| Formula | Symmetry | Functional | ρ_calc [g/cc] | Mean nearest-neighbour distance [Å] | Cell parameter a [Å] | Unit-cell edge length c [Å] | Average distance between Sb and its 3 nearest neighbours [Å] | Average distance between As and its 3 nearest neighbours [Å] |
|---|---|---|---|---|---|---|---|---|
| Ca4SbAsSe | P3m1 | PBEsol | 3.217 | 2.920 | 4.823 | 11.17 | 3.003 | 2.850 |